Computed values

| Compound | Symmetry | Case | Theory | Remark | Result |
|---|---|---|---|---|---|
| ZnInAlSe2S2 | C2 | - | HSE06 hybrid DFT | - | mass per unit volume 4.140 g/cm^3; average nearest-neighbor distance ⟨dNN⟩ 2.346 Å; lattice parameter along the a axis 7.917 Å; lattice constant b 10.69 Å; c-axis lattice parameter 5.681 Å; lattice angle β of the conventional cell 134.3 ° |
| YAlB | Cmcm | - | r2SCAN+D3(BJ) | - | volume per atom 17.4 A^3/atom |
| ZrTi3S8 | R-3m | at 3 GPa | HISS | - | calculated min. direct gap 0.578 eV |
| MgVGe | P4/nmm | external pressure of 4 GPa | r2SCAN meta-GGA | - | D(E) averaged from about 0.2 eV below to about 0.2 eV above EF 0.507 states/eV per atom |
| SrRhGa | P4/nmm | -0.75% (001) biaxial strain | r2SCAN meta-GGA | - | min. optical phonon freq. at Γ (imag. as negative) 92.93 1/cm |
| AcLuTe3 | Cmcm | - | GGA-PBEsol | without LO-TO splitting | ω_max(Γ) 165 1/cm |
| InBiTe2 | R3m | - | RS-DDH+SOC | doubtful: the gap is so narrow that the bands may be crossed or inverted | calculated min. direct gap 0.099 eV |
| Zn2STe | P-4m2 | +0.8% uniaxial strain along [001] | DD-PBE0 | - | calculated min. direct gap 1.765 eV |
| BeAg2GeS4 | I-4 | sheared by +1.12% between the [110] and [001] axes | GGA-PBEsol | - | min. optical phonon freq. at Γ (imag. as negative) 35.73 1/cm; orientationally averaged electronic relative permittivity εr,∞ 7.849; n∞ (orientational average) 2.801 |
| ZnP2 | P63/mmc | - | MACE-MPA-0 (machine-learned potential) | - | elastic stiffness constant C44 1.71 GPa; Voigt-Reuss-Hill Poisson ratio ν_VRH 0.405 |
| NbPt | P4/mmm | - | HISS | - | D(E) averaged from about 0.2 eV below to about 0.2 eV above EF 0.352 states/eV per atom; average vF 8.905 10⁵ m/s; Hill-averaged shear modulus GH 146.0 GPa; E_VRH 370.4 GPa; elastic stiffness constant C11 543.0 GPa; elastic stiffness constant C12 90.62 GPa |
| LuNi2Si2 | I4/mmm | -1% uniaxial deformation along [100] | r2SCAN meta-GGA | - | D(E) averaged from about 0.2 eV below to about 0.2 eV above EF 0.588 states/eV per atom; total energy per atom referenced to zero strain 0.906 meV per atom; uniaxial stress (tension positive) -1.977 GPa |
| LuY3Ag2 | P4/mmm | - | r2SCAN meta-GGA | - | intrinsic resistivity at 300 K 44.4 μΩ cm |
| Ni2In2SnSb | P-4m2 | - | r2SCAN meta-GGA | - | phonon-limited basal-plane resistivity at 300 K 14.18 μΩ cm; c-axis ρe-ph at 300 K 21.64 μΩ cm; electron-phonon coupling constant λ 0.363; electronic mean free path at T = 300 K 10.42 nm |
| W2Co3Cu | R-3m | - | SevenNet-l3i5 (machine-learned potential) | - | formation energy 0.02 eV atom⁻¹ |
| CaRu2SiP | I4mm | - | HSE06 hybrid DFT | - | D(E) averaged from about 0.2 eV below to about 0.2 eV above EF 0.401 states/eV per atom |